Computed values

| compound | space group | system | theory | remark | change in net magnetic moment per vacancy [μ_B] |
|---|---|---|---|---|---|
| IrOs2O6 | Pbcn | neutral O vacancy | r²SCAN | - | 0.01 |
| tetragonal Sr13Nd3Al8Ta8O48 | I-4 | neutral vacant oxygen site | r²SCAN | 4f moments left out | -0.07 |
| tetragonal CuZn2AlSe4 | I-42m | neutral vacant zinc site | r²SCAN | - | 1.45 |
| orthorhombic TlZnO(AsO4) | Pnnm | neutral vacant zinc site | r²SCAN | - | 0.00 |
| LiPr4AgO8 | Cmmm | neutral O vacancy | r²SCAN | 4f moments left out | 0.00 |
| monoclinic Ba6Pt5Te16 | C2/m | neutral vacant barium site | r²SCAN | - | 0.00 |
| monoclinic K3NdV2O8 | P2_1/m | neutral vacant oxygen site | r²SCAN | 4f moments left out | 0.00 |
| monoclinic GeTa2Te4 | P2_1/c | neutral vacant germanium site | r2SCAN+rVV10 | - | 0.00 |
| tetragonal Li2TiN2 | I4_1/acd | neutral vacant nitrogen site | r²SCAN | - | 1 |
| tetragonal Ag3SbSe4 | I-42m | neutral vacant silver site | r2SCAN+rVV10 | - | 0.00 |
| AgInSi2As4 | I-4 | neutral Ag vacancy | r2SCAN+rVV10 | - | 0.00 |
| cubic RuO2 | Pa-3 | neutral vacant oxygen site | r²SCAN | - | 0.10 |